DFT (r2SCAN) predicts that Ta12SnAu3 (Fm-3) has a formation energy per atom of -0.06 eV/atom.
r2SCAN+rVV10 predicts that TlAu3O6 (C2/m) has a formation energy per atom of -0.40 eV/atom.
r2SCAN+D4 gives In2Se3S2 (Cm) (remark: doubtful: it includes the strain energy of another functional's geometry) a formation energy per atom of -0.38 eV/atom.
BEEF-vdW predicts that BaSn2Te3 (Pmc21) (remark: doubtful: it includes the strain energy of another functional's geometry) has a formation energy per atom of -0.75 eV/atom.
hybrid DFT (HSE06) gives Pd5Ni (R32) (remark: doubtful: it includes the strain energy of another functional's geometry) a formation energy per atom of -0.10 eV/atom.
WC predicts that CuPSe (Pnma) (remark: doubtful: it includes the strain energy of another functional's geometry) has a formation energy per atom of -0.14 eV/atom.
MACE-MPA-0 (machine-learned potential) predicts that ZrPt7Ge2 (I4/mmm) has a formation energy per atom of -0.69 eV/atom.
r2SCAN+D3(BJ) predicts that a sheet of Sb6STe8 (Cm) (1 layer) has a formation energy per atom of -0.08 eV/atom.
DFT (r2SCAN) gives Cd8Zn2SeS7Te2 (C2) a formation energy per atom of -0.74 eV/atom.
hybrid DFT (HSE06) gives Cs4Ag2PAs (Amm2) a formation energy per atom of -0.37 eV/atom.
DFT (r2SCAN) gives CSiGe2 (Pmn2_1) a formation energy per atom of 0.32 eV/atom.
hybrid DFT (HSE06) gives NaLiZnSe2 (C2/m) a formation energy per atom of -1.12 eV/atom.
DFT-PBEsol gives Zr4TiN5 (R-3m) a formation energy per atom of -1.94 eV/atom.
SevenNet-0 (machine-learned potential) predicts that Sc4RhPd2Ag (R-3m) has a formation energy per atom of -0.79 eV/atom.
SevenNet-l3i5 (machine-learned potential) gives HfIrGa5 (P4/mmm) (remark: doubtful: it relaxed to a cell whose proportions differ from the given one's by over 8%) a formation energy per atom of -0.43 eV/atom.
DFT-PBEsol predicts that Cs8S2TeSe (C2/m) (remark: doubtful: it relaxed to a cell whose proportions differ from the given one's by over 8%) has a formation energy per atom of -1.06 eV/atom.
r2SCAN+D3(BJ) predicts that an atomically thin sheet of ordered PtS0.5Te1.5 (C2/m) (layer number N = 1) has a formation energy per atom of -0.29 eV/atom.
vdW-DF2 gives YZrCu2Ga2 (P-6m2) (remark: doubtful: it includes the strain energy of another functional's geometry) a formation energy per atom of -0.36 eV/atom.
vdW-DF-C09 predicts that BaSrMgSi2O7 (P21) (remark: doubtful: it includes the strain energy of another functional's geometry) has a formation energy per atom of -3.17 eV/atom.
hybrid DFT (HSE06) predicts that Nb5Se4 (I4/m) (remark: doubtful: it includes the strain energy of another functional's geometry) has a formation energy per atom of -0.84 eV/atom.
DFT-PBEsol gives PdCu19 (P4/mmm) a formation energy per atom of -0.02 eV/atom.
DFT-PBEsol predicts that Nb2MoNi (P4/mmm) has a formation energy per atom of -0.10 eV/atom.
DFT-PBEsol gives Ta4Ga2C (Pbam) a formation energy per atom of -0.37 eV/atom.
WC gives SnGeSeTe (R3m) (remark: doubtful: it includes the strain energy of another functional's geometry) a formation energy per atom of -0.25 eV/atom.